Simulation summary

derived from AMSET without the carriers' screening of phonons (r2SCAN's bands fitted to HSE06's, with spin-orbit coupling), and from the phonons' Boltzmann equation (r2SCAN+rVV10) predicts that Si$_{3}$As$_{4}$ (P$\bar{4}$3m) has a peak figure of merit with holes at 600 K for the lattice scaled from 300 K of 0.621.
derived from AMSET without the carriers' screening of phonons (r2SCAN's bands fitted to HSE06's, with spin-orbit coupling), and from the phonons' Boltzmann equation (r2SCAN+rVV10) predicts that Y$_{2}$TeSe$_{2}$ (Immm) has a peak figure of merit with holes at 600 K for the lattice scaled from 300 K of 0.173.